Calculated properties

We ran r2SCAN+rVV10 on the (0001) surface plane of Mo13N24 [P-6m2] and found that its work function is 7.10 eV. We ran r2SCAN meta-GGA on the (221) surface of L12 Fe3Pt [Pm-3m] and found that its work function is 4.54 eV. We ran r2SCAN meta-GGA on the (411) surface plane of TaIr8 [I4/mmm] and found that its work function is 5.09 eV. When the (10-11) surface plane of Mn3Fe3BP2 [P-62m] is calculated with r2SCAN meta-GGA, the work function is 3.80 eV. We ran r2SCAN meta-GGA on the (100) surface of Cu6CdAl8ThO24 [Pm-3] and found that its work function is 5.88 eV. We ran r2SCAN+rVV10 on the (0001) surface plane of NiTe3 [P-3m1] (ISPIN = 1) and found that its work function is 4.73 eV. We ran r2SCAN meta-GGA on the (10-17) surface plane of Os5Si4 [R-3m] and found that its work function is 4.92 eV. When the (01-11) surface plane of MgAl2Ge2 [P-3m1] is calculated with r2SCAN meta-GGA, the work function is 3.83 eV.